When the gas-phase reaction Hf(NEtMe)4 + HF → HfF(NEtMe)3 + HNEtMe is calculated with PBE0-D3(BJ), the magnitude of the transition state's imaginary frequency is 75 cm-1, the F-H distance in the transition state (breaking bond) is 1.030 Å, the Hf-N distance in the transition state (breaking bond) is 2.145 Å, the N-H distance in the transition state (forming bond) is 1.450 Å and the Hf-F distance in the transition state (forming bond) is 3.021 Å. We ran PBE0-D3(BJ) on the gas-phase reaction Mg(dmap)2 + H2O → Mg(OH)(dmap) + Hdmap (dmap: 1-dimethylamino-2-propoxo) and found that its magnitude of the transition state's imaginary frequency is 605 cm-1, its O-H distance in the transition state (breaking bond) is 1.167 Å, its Mg-O distance in the transition state (breaking bond) is 2.085 Å, its O-H distance in the transition state (forming bond) is 1.262 Å and its Mg-O distance in the transition state (forming bond) is 2.027 Å.